Computed values

Formula & Space group & Method & Remark & Calculated bandgap [eV] & expt. \\
\hline
CuInHfS4 & #74 & r²SCAN+rVV10 & - & 0.51 & - \\
VS & #1 & HSE06 & - & 1.04 & - \\
NaSr4SnSe4 & I-4 & r²SCANh & - & 1.91 & - \\
LiY2CuSe4 & #14 & DD-r²SCANH with spin-orbit coupling & - & 2.74 & - \\
Ba5Bi2Te2 & #63 & HSE06 & - & 0.71 & - \\
AlIrF6 & #14 & HSE06 & - & 3.80 & - \\
Ba31YO31N & #160 & r²SCAN0 & - & 2.46 & - \\
Zn3Sn2Ge5P6 & #217 & HSE06 & - & 1.37 & - \\
Ti6NbV7S26 & P-3 & HSE06 & - & 0.00 & - \\
Sr3Sn2Se5 & #12 & HSE06 & - & 1.54 & - \\
CaAl2SiC3 & #186 & HSE06 & - & 1.61 & - \\
NaLa(O2)2 & #7 & G0W0 with spin-orbit coupling & - & 6.35 & - \\
Cs2NiC2 & #164 & HSE06 & - & 1.28 & - \\
OsIrSiP7 & #4 & DD-r²SCANH with spin-orbit coupling & - & 1.75 & - \\
Si3C3H4 & #44 & r²SCANh & - & 3.49 & - \\
LiCa2YO4 & I41/amd & HSE06 & - & 5.48 & - \\
Pd11Ag24Te & #1 & r2SCAN & - & 0.00 & - \\
Cs2GaAlSe3S & #15 & r2SCAN & - & 2.56 & - \\
Sn2GeO6 & #14 & HSE06 & - & 3.21 & - \\
HoPdSb & #62 & HSE06 & 4f levels left out & 0.00 & - \\
Si2O(BO3)2 & #8 & r²SCAN+rVV10 & - & 6.39 & - \\
monoclinic ZnSiO3 pyroxene & - & DD-RSH-CAM with spin-orbit coupling & - & 7.82 & - \\
LiInHfZrS6 & #15 & HSE06 & - & 2.12 & - \\
Hf3N4 & R-3m & HSE06 & - & 2.44 & Hf3N4 (cubic Th3P4 type, I-43d): band gap 1.8 eV (nearly direct; spectroscopy combined with theory, soft X-ray spectroscopy) \\
Rb5Gd2Sc3O10 & #13 & HSE06 & - & 4.79 & - \\
Zn2In3Sn2N7 & #143 & HSE06 & - & 0.28 & - \\
Mg34HgZnSe36 & #164 & HSE06 & - & 2.34 & - \\
La16TbIr15O48 & P1 & r²SCANh & 4f levels left out & 1.95 & - \\
Ba4W3S7 & #225 & HSE06 & - & 1.47 & - \\
Ge31MoTe8Se24 & Cm & HSE06 & - & 0.00 & - \\
Ga2Al4O9 & #12 & DD-RSH-CAM with spin-orbit coupling & - & 7.46 & - \\
Sc2P3N7 & #113 & r2SCAN & - & 3.21 & - \\